crystal & space group & system & functional & result \\
\hline
Sr$_{2}$K$_{2}$STe$_{2}$ & Immm, #71 & - & DD-r²SCANH & theoretical E$_{g}$ 3.39 eV \\
Ba2AgZn4Ge3 & P-4m2 & neutral Ag vacancy, 40-atom cell & HSE & N(E) within ~0.4 eV of E$_{F}$ 0.232 states/eV per atom \\
PtCuF$_{6}$ & R$\bar{3}$, #148 & (10$\bar{1}$0) face, film thickness 5.8 Å & HSE & conduction band minimum below the vacuum level 8.91 eV \\
YLaSbO$_{4}$I & I4/mmm, #139 & - & GGA-PBEsol & conduction-band effective mass 0.40 m_e \\
RuFeIr4 & Pmmm & neutral Ir vacancy (next to 1 Fe, 7 Ir and 4 Ru), 36-atom cell & HSE & N(E) within ~0.4 eV of E$_{F}$ 0.679 states/eV per atom; spin polarization near the Fermi level -3.63 %; highest spin moment of any atom 3.538 Bohr magnetons \\
ZrTiO4 & P21 & (001) surface, 10.2 Å film & HSE & conduction band minimum below the vacuum level 1.24 eV \\
MgMnAu2 & P4/mmm & - & PBEsol+DMFT & largest lasting magnetic moment of any d shell in the paramagnetic regime 3.773 Bohr magnetons; maximum instantaneous local moment of a d shell 3.863 Bohr magnetons \\
Ba2FeGe2O7 & P-421m & neutral O vacancy (next to 1 Ge), 48-atom cell & r²SCAN & mean outward NN displacement Δr around the defect -0.198 Å; maximum host-atom displacement 0.203 Å \\